{"formula": "Cd4ZnS4Se", "sg": "R3m", "xc": "Stillinger-Weber (force field)", "K_0 [GPa]": 64}